First-principles data

1. (110) AuInSn surface (F-43m, no. 216), film thickness 7.0 Å: SCAN+rVV10 (remark: doubtful: it includes the strain energy of another functional's geometry) surface energy per unit area 0.76 J/m^2
2. Ba2NiF6 (P-3m1): LDA largest single-site spin moment (m_max) 1.640 μB [experimental value: Ba2NiF6 (tetragonal, I4/mmm): ordered moment 1.9 μB (for Ni, 4.2 K)]
3. Sr3PbTe4 (P4/mmm), (110) surface, 16.4 Å film: LDA (remark: doubtful: it includes the strain energy of another functional's geometry) surface energy per unit area 0.41 J/m^2
4. CoRu5Ni6Cu3 (P31m, no. 157): HSE06 (remark: doubtful) energy relative to the composition-weighted average of Co2Ni2Cu and Ru2Ni2Cu in their P-3m1 forms -76.25 meV per atom
5. LaNi4Ga6 (P-6m2, no. 187): PBEsol electronic density of states near the Fermi level (within about 0.4 eV) 0.433 states/eV per atom, highest Gamma-point phonon wavenumber of the calculated cell 236.4 cm-1
6. LaZr2Ir2 (I4/mmm), (100) surface, 9.0 Å film: r2SCAN ⟨dNN⟩ 2.688 Å, film thickness t from the outermost nuclear positions 6.894 Å, shortest interatomic distance 2.497 Å
7. HfRh3In2 (Cmmm): r2SCAN E_form -0.74 eV/atom
8. Zr6PdIn (Pm-3, no. 200), Pb_{In}, substituted fraction x = 1/4: r2SCAN-L electronic density of states near the Fermi level (within about 0.4 eV) 1.058 states/eV per atom
9. (101) PdAuIn4 surface (P4/mmm, no. 123), film thickness 3.7 Å: r2SCAN (remark: doubtful) work function 4.03 eV
10. tetragonal germanium phosphide: HISS electronic density of states near the Fermi level (within about 0.4 eV) 0.204 states/eV per atom
11. Mn3FeCoPd2Ni (C2/m, no. 12): MACE-MPA-0 (machine-learned potential) bulk elastic modulus 165 GPa
12. Fe5PtPd3Ni (P4mm), (110) surface, 5.6 Å film: HSE03 electronic density of states near the Fermi level (within about 0.2 eV) 0.332 states/eV per atom, spin polarisation of the electronic states near the Fermi level -33.98 %, largest single-site spin moment (m_max) 3.600 μB
13. Nb2WMo2S10 (Cm, no. 8): rVV10 electronic density of states near the Fermi level (within about 0.4 eV) 0.409 states/eV per atom
14. Mg4TeS3 (Amm2): PET-MAD-S 1.6+D3(BJ) (machine-learned potential) (remark: doubtful: the cell and its end members may not have kept one structure) energy relative to the composition-weighted average of MgTe and MgS in their P42/mnm forms 36.75 meV per atom
15. Sc3Ru2Al (P4/mmm): r2SCAN a 3.272 Å, c-axis length 9.779 Å, mass density 5.774 g/cm³, ⟨dNN⟩ 2.778 Å, mean separation ⟨d⟩ between scandium and its 13 closest neighbors 2.981 Å
16. SnAsSe3 (P63mc, no. 186), nanosheet, thickness of 3 layers: r2SCAN electronic density of states near the Fermi level (within about 0.2 eV) 0.496 states/eV per atom
17. Ba2Sr3Au2O8 (Fmm2, no. 42): r2SCAN E_form -2.21 eV/atom
18. (100) YMn2PN surface (Cmcm, no. 63), film thickness 5.4 Å: SOGGA (remark: doubtful: the cells may be in different spin or electronic states, so their differences needn't come from the stated change) work function 3.66 eV
19. InAl4P3Sb2 (R3m), (11-20) surface, 8.2 Å film: r2SCAN surface energy per unit area 0.64 J/m^2
20. BiSbTe3 (R3m), sheet, 2 layers: r2SCAN+D4 (remark: doubtful) electron affinity χ 4.39 eV
21. hexagonal gadolinium indate, N_{O} (site 4 of 4), substituted fraction x = 1/18: PBE0 calculated occupied-unoccupied gap 3.205 eV, M_tot per cell 43 μB, largest single-site spin moment (m_max) 6.947 μB
22. L12 Fe3Pd (Pm-3m, no. 221): PBEsol+DMFT maximum dynamically screened moment of a d shell in the paramagnetic state 2.118 μB, instantaneous d-shell moment (maximum over sites) 2.550 μB
23. Mg2SeI2 (R-3m, no. 166), nanosheet, thickness of 3 layers: r2SCAN+rVV10 VBM depth below vacuum 6.42 eV
24. Cr2InCl6 (P-31m, no. 162): PBEsol (remark: without LO-TO splitting) ω_max(Γ) 290 cm-1
25. WNiAl (Cmmm): PET-OMat-S (machine-learned potential) (remark: doubtful: it relaxed to a cell whose proportions differ from the given one's by over 8%) bulk elastic modulus 197 GPa
26. (11-20) SrInAlGe2 surface (P3m1, no. 156), film thickness 6.5 Å: PBEsol work function 3.97 eV
27. Pd4Hg3 (Immm, no. 71): r2SCAN bulk elastic modulus 134 GPa
28. Nb10Ge7 (P-31m): r2SCAN+SOC electronic density of states near the Fermi level (within about 0.4 eV) 0.494 states/eV per atom
29. TiAl2Cl8 (C2/c, no. 15), neutral V_{Ti}, 44-atom supercell, elemental reference states: r2SCAN+D3(BJ)-ATM (remark: doubtful: it includes the strain energy of another functional's geometry) E_form 2.24 eV
30. β-molybdenum diboride (R-3m, no. 166), Ru_{Mo}, substituted fraction x = 1/8: HSE06 electronic density of states near the Fermi level (within about 0.4 eV) 0.218 states/eV per atom
31. (010) Ti2NbB4 surface (Immm, no. 71), film thickness 8.1 Å: LDA (remark: doubtful: it includes the strain energy of another functional's geometry) surface energy per unit area 4.27 J/m^2
32. (11-20) GaAlBi2 surface (R3m, no. 160), film thickness 4.5 Å: PET-MAD-S 1.6 (machine-learned potential) surface energy per unit area 0.39 J/m^2